Relaxed structures from a DFT study of AlH(CH3)2 adsorbed on Al/Ni-terminated NiAl(110) precovered with 3.7 (Cp) per nm²

They can include metastable forms and reference structures, such as a clean host or a free molecule. Learned potentials proposed many of the starting structures, and made any amorphous part.

A slab (Al57C32H37Ni56), relaxed in rev-vdW-DF2 with the first 56 atoms held:
182
Lattice="14.112 0 0 -4.704 11.6418 0 0 0 27.5" pbc="T T F"
Ni 0 0 6
Ni 7.056 0 6
Al 4.704 0.832 6
Al 11.76 0.832 6
Ni 2.352 1.663 6
Ni 9.408 1.663 6
Al 0 2.495 6
Al 7.056 2.495 6
Ni 4.704 3.326 6
Ni 11.76 3.326 6
Al 2.352 4.158 6
Al 9.408 4.158 6
Ni 0 4.989 6
Ni 7.056 4.989 6
Al -2.352 5.821 6
Al 4.704 5.821 6
Ni 2.352 6.652 6
Ni 9.408 6.652 6
Al 0 7.484 6
Al 7.056 7.484 6
Ni -2.352 8.316 6
Ni 4.704 8.316 6
Al 2.352 9.147 6
Al 9.408 9.147 6
Ni 0 9.979 6
Ni 7.056 9.979 6
Al -2.352 10.81 6
Al 4.704 10.81 6
Ni 3.528 0 8.037
Ni 10.584 0 8.037
Al 1.176 0.832 8.037
Al 8.232 0.832 8.037
Ni 5.88 1.663 8.037
Ni 12.936 1.663 8.037
Al 3.528 2.495 8.037
Al 10.584 2.495 8.037
Ni 1.176 3.326 8.037
Ni 8.232 3.326 8.037
Al -1.176 4.158 8.037
Al 5.88 4.158 8.037
Ni 3.528 4.989 8.037
Ni 10.584 4.989 8.037
Al 1.176 5.821 8.037
Al 8.232 5.821 8.037
Ni -1.176 6.652 8.037
Ni 5.88 6.652 8.037
Al 3.528 7.484 8.037
Al 10.584 7.484 8.037
Ni 1.176 8.316 8.037
Ni 8.232 8.316 8.037
Al -1.176 9.147 8.037
Al 5.88 9.147 8.037
Ni -3.528 9.979 8.037
Ni 3.528 9.979 8.037
Al 1.176 10.81 8.037
Al 8.232 10.81 8.037
Al 4.705 0.787 10.04
Al 11.793 0.816 10.028
Al 7.103 2.484 10.021
Al 2.4 4.134 10.028
Al 9.399 4.126 10.028
Al -2.302 5.811 10.046
Ni 9.439 6.646 10.022
Al -0.002 7.451 10.04
Al 7.078 7.46 9.994
Al 2.392 9.138 10.044
Al 9.422 9.128 10.041
Ni 7.042 9.942 10.039
Al 4.702 10.786 10.045
Ni 2.36 1.603 10.139
Ni 9.432 1.651 10.07
Al -0.002 2.44 10.065
Ni 4.733 3.304 10.051
Ni 11.771 3.292 10.09
Ni 0.03 4.966 10.058
Ni 7.061 4.96 10.072
Al 4.712 5.792 10.051
Ni 2.364 6.623 10.109
Ni 4.726 8.313 10.124
Ni 0.01 9.955 10.081
Al -2.353 10.753 10.098
Ni -4.677 11.596 10.138
Ni 2.372 11.611 10.091
Ni -2.356 8.29 10.199
Ni 10.598 0.003 11.899
Ni 5.958 1.635 11.865
Ni 1.256 3.295 11.874
Ni 10.606 4.937 11.859
Ni 5.933 6.674 11.902
Ni 1.21 8.285 11.882
Ni 8.226 3.311 12.033
Ni 3.564 4.928 12.032
Ni -1.106 6.627 12.046
Ni 8.218 8.285 11.955
Ni -1.15 11.602 12.019
Ni 12.879 1.589 12.064
Al -1.112 4.131 12.146
Al 8.262 5.838 12.078
Ni -3.642 9.895 12.114
Ni 3.598 9.957 12.069
Al 8.168 10.765 12.11
Al 1.185 0.754 12.225
Al 8.285 0.827 12.162
Al 3.639 2.443 12.153
Al 10.585 2.478 12.214
Al 5.903 4.125 12.17
Al 1.217 5.746 12.212
Al 3.567 7.434 12.151
Al 10.589 7.363 12.223
Al -1.119 9.124 12.22
Al 5.955 9.129 12.245
Al 1.21 10.776 12.193
H -3.691 10.074 13.682
H 3.233 0.065 13.83
H 12.771 1.998 13.84
H 3.438 5.07 13.838
H 7.871 3.492 13.906
H -1.083 6.891 13.917
H 1.131 2.56 14.033
C 4.208 4.267 14.006
C -0.487 5.953 14.049
C -0.721 10.883 13.994
C 13.519 1.212 14.132
C 8.676 2.743 14.08
H 11.105 6.296 14.125
Al 9.24 8.684 14.078
C 3.985 9.77 14.182
C 0.818 1.533 14.269
H 2.122 8.592 14.341
C 3.207 8.577 14.337
H 3.579 10.762 14.345
H 5.707 0.561 14.419
H 10.324 4.17 14.428
H 6.038 5.514 14.407
C 9.985 3.143 14.523
C 5.531 4.558 14.524
C 0.87 6.052 14.541
H 1.442 6.971 14.516
C 5.343 9.418 14.532
C 0.592 11.2 14.511
H 2.79 2.657 14.628
C 3.807 3.026 14.616
H 12.044 4.458 14.609
C -1.023 4.742 14.62
C 10.483 7.067 14.599
H -2.115 9.238 14.602
C -1.107 9.641 14.62
H 7.442 0.987 14.708
C 8.419 1.462 14.673
H 6.142 10.138 14.69
C 4.062 7.532 14.759
C 5.368 8.058 14.88
H 3.761 6.53 15.045
C 13.215 0.24 15.105
H 9.663 6.492 15.064
H 6.248 7.503 15.187
H 7.523 11.469 15.285
C 1.313 0.774 15.374
C 10.484 2.144 15.385
C 1.101 4.976 15.427
H -3.007 7.497 15.404
C 9.532 1.114 15.465
C 4.819 2.62 15.507
C 5.867 3.551 15.453
C -0.051 4.182 15.473
C -0.095 9.273 15.533
C 0.926 10.232 15.486
H 2.323 0.798 15.778
H 11.438 2.17 15.908
C 8.474 8.724 15.916
C -4.433 11.628 15.861
H 6.781 3.514 16.042
H 2.016 4.802 15.992
H 9.629 0.207 16.061
H -0.177 3.281 16.071
H 8.06 7.722 16.117
H 1.826 10.231 16.098
H 4.778 1.749 16.158
H -0.116 8.393 16.176
H 7.705 9.462 16.167
H 9.311 8.849 16.622
H -4.358 10.945 16.702

A slab (Al57C32H37Ni56), relaxed in rev-vdW-DF2 with the first 56 atoms held:
182
Lattice="14.112 0 0 -4.704 11.6418 0 0 0 27.5" pbc="T T F"
Ni 0 0 6
Ni 7.056 0 6
Al 4.704 0.832 6
Al 11.76 0.832 6
Ni 2.352 1.663 6
Ni 9.408 1.663 6
Al 0 2.495 6
Al 7.056 2.495 6
Ni 4.704 3.326 6
Ni 11.76 3.326 6
Al 2.352 4.158 6
Al 9.408 4.158 6
Ni 0 4.989 6
Ni 7.056 4.989 6
Al -2.352 5.821 6
Al 4.704 5.821 6
Ni 2.352 6.652 6
Ni 9.408 6.652 6
Al 0 7.484 6
Al 7.056 7.484 6
Ni -2.352 8.316 6
Ni 4.704 8.316 6
Al 2.352 9.147 6
Al 9.408 9.147 6
Ni 0 9.979 6
Ni 7.056 9.979 6
Al -2.352 10.81 6
Al 4.704 10.81 6
Ni 3.528 0 8.037
Ni 10.584 0 8.037
Al 1.176 0.832 8.037
Al 8.232 0.832 8.037
Ni 5.88 1.663 8.037
Ni 12.936 1.663 8.037
Al 3.528 2.495 8.037
Al 10.584 2.495 8.037
Ni 1.176 3.326 8.037
Ni 8.232 3.326 8.037
Al -1.176 4.158 8.037
Al 5.88 4.158 8.037
Ni 3.528 4.989 8.037
Ni 10.584 4.989 8.037
Al 1.176 5.821 8.037
Al 8.232 5.821 8.037
Ni -1.176 6.652 8.037
Ni 5.88 6.652 8.037
Al 3.528 7.484 8.037
Al 10.584 7.484 8.037
Ni 1.176 8.316 8.037
Ni 8.232 8.316 8.037
Al -1.176 9.147 8.037
Al 5.88 9.147 8.037
Ni -3.528 9.979 8.037
Ni 3.528 9.979 8.037
Al 1.176 10.81 8.037
Al 8.232 10.81 8.037
Al 4.703 0.807 10.03
Al 11.8 0.816 10.046
Ni 4.76 3.34 10.038
Al 2.38 4.138 9.977
Al 9.388 4.126 10.029
Al 4.711 5.813 10.035
Ni 9.43 6.638 10.035
Al 7.071 7.45 10.003
Al -0.017 7.463 10.035
Al 9.419 9.123 10.046
Al 2.392 9.15 10.044
Ni 7.054 9.928 10.023
Al 4.714 10.791 10.035
Ni 2.344 1.598 10.098
Ni 9.437 1.646 10.14
Al 0.003 2.449 10.057
Al 7.101 2.493 10.058
Ni 11.78 3.304 10.081
Ni 7.038 4.939 10.119
Ni 0.02 4.978 10.069
Al -2.311 5.816 10.055
Ni 2.34 6.66 10.063
Ni 4.716 8.307 10.086
Ni 0.01 9.974 10.084
Al -2.35 10.758 10.105
Ni -4.675 11.592 10.134
Ni 2.365 11.629 10.094
Ni -2.359 8.299 10.204
Ni 5.894 1.67 11.884
Ni 1.264 3.343 11.854
Ni 10.579 4.935 11.866
Ni 3.512 4.952 11.9
Ni 5.901 6.638 11.902
Ni 1.198 8.288 11.87
Ni 5.887 11.632 11.924
Al 3.575 2.498 12.035
Ni -1.105 6.648 12.045
Ni 8.196 8.289 11.967
Ni 3.604 9.97 12.008
Ni -1.127 11.633 12.019
Ni 12.984 1.598 12.057
Ni 8.273 3.298 12.087
Al 8.226 5.831 12.096
Ni -3.631 9.901 12.112
Al 8.156 10.759 12.1
Al 1.207 0.756 12.234
Al 8.232 0.818 12.172
Al 10.66 2.473 12.177
Al -1.127 4.152 12.166
Al 1.228 5.755 12.231
Al 3.557 7.41 12.214
Al 10.57 7.373 12.221
Al -1.12 9.142 12.231
Al 5.914 9.084 12.233
Al 1.211 10.783 12.198
Al 5.865 4.153 12.426
H -3.648 10.114 13.672
H 13.094 2.121 13.776
H 3.228 0.102 13.886
H -1.117 6.912 13.943
H 3.635 10.363 13.879
C 4.077 9.359 14.046
C -0.705 10.951 14.043
C -0.326 1.288 14.084
H 1.526 2.554 14.077
C -0.58 5.941 14.063
H 10.999 6.282 14.099
Al 9.255 8.745 14.076
C 8.144 2.493 14.213
H 4.585 5.133 14.188
C 9.371 3.212 14.332
H 2.15 8.326 14.269
C 1.076 1.594 14.353
H 7.158 2.908 14.378
H 9.449 4.289 14.448
C 3.231 8.229 14.366
H 5.711 0.651 14.498
C 8.445 1.099 14.453
C 5.358 4.42 14.52
C 0.612 11.277 14.533
C 10.415 2.267 14.608
H 11.828 4.572 14.576
C -1.211 4.742 14.576
C 0.77 5.921 14.569
H 1.435 6.774 14.56
C 10.448 7.097 14.59
H -2.046 9.251 14.614
C -1.04 9.661 14.596
C 9.829 0.991 14.708
C 5.313 9.146 14.739
H 7.703 0.364 14.752
H 6.158 9.829 14.775
H 11.434 2.504 14.897
H 10.341 0.076 14.986
H 4.026 2.63 14.953
C 13.387 0.333 15.055
H 7.005 5.856 15.094
H 9.617 6.576 15.097
H 7.687 11.553 15.142
C 4.881 3.24 15.247
C 6.441 4.959 15.342
C 3.935 7.399 15.27
C -0.284 4.084 15.416
C 0.925 4.788 15.393
H -2.983 7.491 15.366
C 0.024 9.257 15.435
C 1.02 10.24 15.407
C 1.464 0.838 15.485
C 5.201 7.957 15.483
H 3.564 6.482 15.724
C 0.367 0.069 15.9
H 1.837 4.507 15.921
C 8.501 8.828 15.912
H 2.437 0.874 15.974
H -0.474 3.175 15.984
H 0.053 8.336 16.017
H 1.953 10.21 15.969
H 5.962 7.543 16.135
H 8.007 7.859 16.087
H 7.796 9.621 16.18
C 5.653 3.073 16.375
C 6.62 4.141 16.434
H 9.347 8.874 16.616
H -4.34 11.035 16.75
H 5.56 2.267 17.104
H 7.385 4.253 17.203

A slab (Al57C32H37Ni56), relaxed in rev-vdW-DF2 with the first 56 atoms held:
182
Lattice="14.112 0 0 -4.704 11.6418 0 0 0 27.5" pbc="T T F"
Ni 0 0 6
Ni 7.056 0 6
Al 4.704 0.832 6
Al 11.76 0.832 6
Ni 2.352 1.663 6
Ni 9.408 1.663 6
Al 0 2.495 6
Al 7.056 2.495 6
Ni 4.704 3.326 6
Ni 11.76 3.326 6
Al 2.352 4.158 6
Al 9.408 4.158 6
Ni 0 4.989 6
Ni 7.056 4.989 6
Al -2.352 5.821 6
Al 4.704 5.821 6
Ni 2.352 6.652 6
Ni 9.408 6.652 6
Al 0 7.484 6
Al 7.056 7.484 6
Ni -2.352 8.316 6
Ni 4.704 8.316 6
Al 2.352 9.147 6
Al 9.408 9.147 6
Ni 0 9.979 6
Ni 7.056 9.979 6
Al -2.352 10.81 6
Al 4.704 10.81 6
Ni 3.528 0 8.037
Ni 10.584 0 8.037
Al 1.176 0.832 8.037
Al 8.232 0.832 8.037
Ni 5.88 1.663 8.037
Ni 12.936 1.663 8.037
Al 3.528 2.495 8.037
Al 10.584 2.495 8.037
Ni 1.176 3.326 8.037
Ni 8.232 3.326 8.037
Al -1.176 4.158 8.037
Al 5.88 4.158 8.037
Ni 3.528 4.989 8.037
Ni 10.584 4.989 8.037
Al 1.176 5.821 8.037
Al 8.232 5.821 8.037
Ni -1.176 6.652 8.037
Ni 5.88 6.652 8.037
Al 3.528 7.484 8.037
Al 10.584 7.484 8.037
Ni 1.176 8.316 8.037
Ni 8.232 8.316 8.037
Al -1.176 9.147 8.037
Al 5.88 9.147 8.037
Ni -3.528 9.979 8.037
Ni 3.528 9.979 8.037
Al 1.176 10.81 8.037
Al 8.232 10.81 8.037
Al 4.746 0.811 10.049
Al 0.023 2.474 10.038
Al 7.071 2.459 10.046
Ni 11.774 3.299 9.986
Al 9.438 4.138 10.007
Al 4.758 5.813 10.049
Al 11.767 5.782 10.015
Al 0.025 7.449 10.048
Al -2.354 10.765 10.045
Al 4.751 10.794 10.037
Al 11.766 0.798 10.054
Ni 2.366 1.63 10.071
Ni 9.429 1.627 10.081
Ni 4.726 3.295 10.116
Al 2.352 4.101 10.063
Ni 0.024 4.952 10.083
Ni 7.09 4.973 10.091
Ni 2.379 6.619 10.065
Ni 9.409 6.645 10.069
Al 7.057 7.455 10.051
Ni -2.339 8.281 10.109
Ni 4.72 8.299 10.098
Al 2.345 9.089 10.055
Al 9.451 9.142 10.053
Ni 0.017 9.942 10.11
Ni 7.087 9.962 10.075
Ni -4.687 11.614 10.089
Ni 2.366 11.601 10.067
Ni 12.961 1.639 11.91
Ni 8.314 3.296 11.893
Ni 10.599 4.938 11.937
Ni 3.589 4.961 11.876
Ni -1.188 6.581 11.912
Ni 8.265 8.29 11.897
Ni 3.573 9.932 11.869
Ni -1.157 11.599 11.886
Ni 5.93 1.647 12.026
Ni 1.12 3.259 12.048
Ni 1.15 8.232 12.039
Ni 5.892 11.612 12.044
Al 10.638 2.499 12.136
Al -1.227 4.118 12.132
Ni 5.95 6.622 12.06
Ni -3.47 9.923 12.081
Al 1.219 0.79 12.177
Al 8.247 0.77 12.158
Al 3.549 2.44 12.197
Al 5.951 4.127 12.192
Al 8.304 5.748 12.214
Al 1.233 5.756 12.167
Al 3.566 7.423 12.217
Al 10.605 7.377 12.181
Al -1.163 9.098 12.191
Al 5.953 9.124 12.206
Al 1.226 10.748 12.202
Al 8.269 10.793 12.212
H 5.919 1.925 13.844
H 10.194 0.085 13.92
H 0.824 3.381 13.947
H 0.83 8.286 13.892
C 6.487 0.964 13.986
H 5.891 6.878 14.01
C 1.587 7.468 14.013
C 1.597 2.591 14.089
C 6.282 10.958 14.07
C 6.495 5.961 14.173
C -2.946 9.515 14.228
H 3.319 3.941 14.295
C 10.293 8.379 14.339
H 9.21 8.483 14.324
H -3.279 10.547 14.322
C 2.973 2.916 14.389
H 3.29 8.811 14.422
H 0.023 11.343 14.441
H 12.657 0.697 14.524
H 8.503 1.784 14.544
C 2.929 7.784 14.46
C 1.108 11.423 14.471
C 7.811 0.941 14.56
C 5.94 4.701 14.576
H 0.274 5.729 14.597
C 7.863 5.97 14.576
C 1.256 6.2 14.619
H 8.48 6.858 14.611
C -1.638 9.066 14.639
H 4.996 9.197 14.612
C 5.982 9.651 14.606
C 7.573 11.321 14.594
C 1.323 1.347 14.743
H 4.875 4.524 14.656
H 0.347 0.882 14.827
C 11.058 7.269 14.784
H -0.801 9.715 14.883
H 10.689 6.263 14.969
C -1.732 7.707 14.989
C 3.477 1.92 15.263
C 6.942 3.99 15.28
C 8.121 4.756 15.284
C 3.343 6.782 15.37
H -0.924 7.105 15.39
C 1.982 10.757 15.364
C 3.196 11.454 15.407
C 2.478 0.961 15.46
C 2.326 5.823 15.459
C 7.04 9.272 15.459
C 8.004 10.294 15.459
H 9.102 4.415 15.619
H 4.47 1.903 15.709
H 6.825 3.013 15.738
H 4.28 6.765 15.927
H 1.746 9.86 15.934
H 7.072 8.357 16.05
H 8.924 10.295 16.044
H 4.062 11.186 16.009
H 2.567 0.071 16.082
H 2.34 4.942 16.098
H 6.136 6.395 17.117
H 9.281 7.307 17.219
Al 7.407 5.492 17.533
H 9.976 5.82 17.898
C 9.087 6.471 17.911
H 7.871 3.049 18.307
H 6.118 3.344 18.273
C 7.091 3.803 18.511
H 9.031 6.904 18.926
H 7.106 3.98 19.599

A slab (Al57C32H37Ni56), relaxed in rev-vdW-DF2 with the first 56 atoms held:
182
Lattice="14.112 0 0 -4.704 11.6418 0 0 0 27.5" pbc="T T F"
Ni 0 0 6
Ni 7.056 0 6
Al 4.704 0.832 6
Al 11.76 0.832 6
Ni 2.352 1.663 6
Ni 9.408 1.663 6
Al 0 2.495 6
Al 7.056 2.495 6
Ni 4.704 3.326 6
Ni 11.76 3.326 6
Al 2.352 4.158 6
Al 9.408 4.158 6
Ni 0 4.989 6
Ni 7.056 4.989 6
Al -2.352 5.821 6
Al 4.704 5.821 6
Ni 2.352 6.652 6
Ni 9.408 6.652 6
Al 0 7.484 6
Al 7.056 7.484 6
Ni -2.352 8.316 6
Ni 4.704 8.316 6
Al 2.352 9.147 6
Al 9.408 9.147 6
Ni 0 9.979 6
Ni 7.056 9.979 6
Al -2.352 10.81 6
Al 4.704 10.81 6
Ni 3.528 0 8.037
Ni 10.584 0 8.037
Al 1.176 0.832 8.037
Al 8.232 0.832 8.037
Ni 5.88 1.663 8.037
Ni 12.936 1.663 8.037
Al 3.528 2.495 8.037
Al 10.584 2.495 8.037
Ni 1.176 3.326 8.037
Ni 8.232 3.326 8.037
Al -1.176 4.158 8.037
Al 5.88 4.158 8.037
Ni 3.528 4.989 8.037
Ni 10.584 4.989 8.037
Al 1.176 5.821 8.037
Al 8.232 5.821 8.037
Ni -1.176 6.652 8.037
Ni 5.88 6.652 8.037
Al 3.528 7.484 8.037
Al 10.584 7.484 8.037
Ni 1.176 8.316 8.037
Ni 8.232 8.316 8.037
Al -1.176 9.147 8.037
Al 5.88 9.147 8.037
Ni -3.528 9.979 8.037
Ni 3.528 9.979 8.037
Al 1.176 10.81 8.037
Al 8.232 10.81 8.037
Al 4.698 0.808 10.034
Al 11.773 0.821 10.004
Al 7.092 2.514 10.027
Al 9.385 4.149 10.047
Al 4.713 5.834 10.01
Ni 9.399 6.634 10.018
Al 7.077 7.484 10.037
Al 9.428 9.133 10.032
Al 2.395 9.157 10.036
Ni 7.065 9.959 10.03
Al 4.707 10.82 10.047
Ni 9.458 1.707 10.109
Al 0.011 2.468 10.058
Ni 4.718 3.328 10.059
Ni 11.742 3.294 10.051
Al 2.341 4.111 10.06
Ni 7.054 4.994 10.09
Al -2.33 5.796 10.051
Ni 2.341 6.645 10.051
Al -0.022 7.433 10.059
Ni -2.343 8.3 10.13
Ni 0.013 9.963 10.076
Al -2.34 10.775 10.078
Ni -4.674 11.607 10.088
Ni 2.356 11.622 10.058
Ni 2.357 1.612 10.16
Ni 0.012 4.947 10.153
Ni 4.728 8.339 10.159
Ni 10.626 0.039 11.907
Ni 12.875 1.616 11.941
Ni 5.914 1.68 11.865
Ni 10.559 4.904 11.918
Ni 3.565 5.006 11.894
Ni 5.882 6.677 11.915
Ni 1.219 8.304 11.856
Ni 1.138 3.296 12.027
Ni 8.237 3.345 12.025
Ni 8.292 8.314 11.99
Ni -1.135 11.633 12.002
Al 8.25 0.845 12.063
Ni -1.206 6.603 12.069
Al 10.556 7.369 12.085
Ni -3.565 9.921 12.07
Ni 3.574 10.004 12.065
Al 8.197 10.812 12.107
Al 1.159 0.785 12.229
Al 3.553 2.491 12.199
Al -1.235 4.099 12.184
Al 5.86 4.207 12.236
Al 1.218 5.8 12.236
Al 3.546 7.444 12.159
Al -1.108 9.121 12.182
Al 5.989 9.155 12.193
Al 1.205 10.799 12.183
Al 8.212 5.865 12.251
Al 10.611 2.398 12.694
H -3.454 10.259 13.571
H 3.407 0.109 13.776
H 8.266 3.088 13.784
H 0.963 3.489 13.786
H -1.293 6.97 13.887
C -0.541 10.911 13.917
C 1.65 2.598 13.957
C 7.613 3.98 13.999
C -0.651 6.069 14.083
Al 9.412 8.966 14.144
C 3.965 9.901 14.178
C 3.287 8.643 14.3
H 5.928 0.559 14.437
H 5.72 2.846 14.421
H 3.504 3.758 14.43
H 1.245 7.194 14.36
H 2.211 8.583 14.408
C 5.367 9.627 14.39
H 0.079 1.103 14.546
C 2.972 2.809 14.51
C 6.279 3.777 14.525
C 0.738 6.243 14.473
C 4.243 7.622 14.537
H -1.984 9.286 14.488
C -0.969 9.672 14.533
H 3.521 10.855 14.452
C 0.734 11.23 14.53
C 1.125 1.412 14.588
H 9.179 5.463 14.621
C 5.526 8.242 14.589
H 6.111 10.397 14.58
C 8.139 5.142 14.662
H 4.038 6.572 14.74
C 10.33 2.444 14.832
C -1.146 4.959 14.839
H 6.463 7.726 14.765
H 10.144 3.528 14.877
H 11.932 4.625 14.851
H 10.927 6.792 14.912
H 8.051 11.063 15.077
H 8.184 1.719 15.184
C 10.373 7.647 15.323
C 9.249 1.6 15.378
H 12.526 2.393 15.381
C 2.081 0.961 15.528
C 3.192 1.813 15.492
C 11.533 1.978 15.525
C 6.044 4.773 15.499
C 1.025 5.293 15.479
C -0.027 9.315 15.521
C 8.522 10.148 15.46
C 0.996 10.27 15.531
C 7.175 5.596 15.583
C -0.118 4.509 15.691
H 1.974 5.187 16.004
H 9.593 7.235 15.988
H -3.047 8.202 15.98
H 7.758 9.604 16.04
H 4.083 1.715 16.11
H 5.147 4.858 16.113
H 1.973 0.09 16.172
H -0.105 8.451 16.18
H 1.851 10.279 16.205
H 9.305 10.457 16.177
C 9.789 0.709 16.273
H 7.303 6.428 16.273
C 11.203 0.946 16.369
H -0.195 3.69 16.404
H 4.535 11.595 16.834
H 11.889 0.395 17.007

A slab (Al56C30H30Ni56), relaxed in rev-vdW-DF2 with the first 56 atoms held:
172
Lattice="14.112 0 0 -4.704 11.6418 0 0 0 27.5" pbc="T T F"
Ni 0 0 6
Ni 7.056 0 6
Al 4.704 0.832 6
Al 11.76 0.832 6
Ni 2.352 1.663 6
Ni 9.408 1.663 6
Al 0 2.495 6
Al 7.056 2.495 6
Ni 4.704 3.326 6
Ni 11.76 3.326 6
Al 2.352 4.158 6
Al 9.408 4.158 6
Ni 0 4.989 6
Ni 7.056 4.989 6
Al -2.352 5.821 6
Al 4.704 5.821 6
Ni 2.352 6.652 6
Ni 9.408 6.652 6
Al 0 7.484 6
Al 7.056 7.484 6
Ni -2.352 8.316 6
Ni 4.704 8.316 6
Al 2.352 9.147 6
Al 9.408 9.147 6
Ni 0 9.979 6
Ni 7.056 9.979 6
Al -2.352 10.81 6
Al 4.704 10.81 6
Ni 3.528 0 8.037
Ni 10.584 0 8.037
Al 1.176 0.832 8.037
Al 8.232 0.832 8.037
Ni 5.88 1.663 8.037
Ni 12.936 1.663 8.037
Al 3.528 2.495 8.037
Al 10.584 2.495 8.037
Ni 1.176 3.326 8.037
Ni 8.232 3.326 8.037
Al -1.176 4.158 8.037
Al 5.88 4.158 8.037
Ni 3.528 4.989 8.037
Ni 10.584 4.989 8.037
Al 1.176 5.821 8.037
Al 8.232 5.821 8.037
Ni -1.176 6.652 8.037
Ni 5.88 6.652 8.037
Al 3.528 7.484 8.037
Al 10.584 7.484 8.037
Ni 1.176 8.316 8.037
Ni 8.232 8.316 8.037
Al -1.176 9.147 8.037
Al 5.88 9.147 8.037
Ni -3.528 9.979 8.037
Ni 3.528 9.979 8.037
Al 1.176 10.81 8.037
Al 8.232 10.81 8.037
Al 4.705 0.803 10.034
Al 11.77 0.829 10.018
Al 0.008 2.477 10.046
Al 7.093 2.51 10.041
Al 4.716 5.842 9.996
Ni 9.414 6.634 10.024
Al 7.075 7.487 10.035
Al 9.412 9.133 10.002
Ni 7.059 9.984 10.042
Ni 9.413 11.62 10.019
Ni 2.365 1.634 10.138
Ni 9.445 1.703 10.099
Ni 4.727 3.332 10.059
Ni 11.728 3.299 10.051
Al 2.354 4.115 10.072
Al 9.39 4.154 10.061
Ni 0.026 4.975 10.12
Ni 7.055 4.988 10.083
Al -2.33 5.811 10.054
Ni 2.327 6.651 10.074
Al -0.018 7.45 10.056
Ni -2.341 8.285 10.08
Ni 4.711 8.347 10.14
Al 2.357 9.129 10.123
Ni 0.019 9.944 10.125
Al -2.336 10.796 10.064
Al 4.699 10.82 10.057
Ni 2.357 11.603 10.073
Ni 10.647 0.038 11.919
Ni 12.894 1.621 11.939
Ni 5.903 1.673 11.878
Ni 3.621 5.04 11.893
Ni 10.577 4.96 11.925
Ni 5.883 6.664 11.913
Ni 8.279 8.326 11.94
Ni -3.59 9.915 11.933
Ni 3.55 0.036 12.006
Ni 1.112 3.262 12.039
Ni 8.256 3.35 12.045
Ni 1.092 8.214 12.025
Al 8.251 0.854 12.071
Al -1.226 4.119 12.083
Ni -1.2 6.606 12.094
Al 10.55 7.443 12.126
Al -1.226 9.194 12.146
Ni 3.586 10.013 12.107
Al 1.154 0.768 12.181
Al 3.549 2.534 12.198
Al 1.264 5.732 12.182
Al 8.215 5.87 12.231
Al 3.555 7.473 12.164
Al 5.981 9.139 12.161
Al 1.197 10.767 12.209
Al 8.259 10.807 12.158
Al 5.885 4.193 12.256
Al 10.63 2.442 12.583
H 3.469 0.322 13.735
H 0.938 3.455 13.812
H 8.4 3.119 13.851
C 0.465 7.016 13.944
H 0.755 8.098 13.897
C -0.613 11.026 13.929
C 1.668 2.609 13.996
C 7.721 3.989 14.054
C -0.922 6.673 14.244
C 3.963 9.924 14.234
H -1.71 7.416 14.331
C 5.407 9.898 14.308
H 6.008 0.44 14.429
H 3.48 3.88 14.398
H 6.028 10.792 14.365
H 5.857 2.811 14.479
C 2.988 2.913 14.525
C 3.53 8.578 14.512
H -2.301 9.682 14.516
H 3.392 10.806 14.52
C 0.697 11.179 14.526
H 0.212 1.015 14.626
C 6.39 3.758 14.571
H 9.219 5.57 14.626
C 1.28 6.015 14.598
C 5.822 8.573 14.567
C -1.234 9.905 14.588
C 1.216 1.431 14.693
H 10.465 3.771 14.743
C 8.194 5.203 14.67
H 2.365 6.035 14.672
C 4.658 7.762 14.698
H 6.851 8.243 14.694
H 2.503 8.302 14.726
C 10.683 2.697 14.753
H 12.942 2.754 14.831
H 4.66 6.698 14.913
C 12.023 2.242 15.103
C -0.902 5.521 15.081
C 0.421 5.141 15.305
C 9.777 1.782 15.44
H 8.692 1.875 15.485
C 3.274 1.971 15.537
C 6.104 4.782 15.5
H -1.782 5.054 15.52
C 2.198 1.071 15.632
C 7.196 5.661 15.553
C -0.349 9.442 15.588
C 0.82 10.212 15.552
C 11.919 1.097 15.872
H 0.75 4.307 15.925
C 10.529 0.825 16.092
H 4.177 1.944 16.146
H 5.197 4.853 16.099
H 7.271 6.541 16.188
H 1.673 10.102 16.22
H 2.141 0.227 16.317
H 12.747 0.508 16.266
H -0.543 8.623 16.279
H 5.432 11.638 16.68
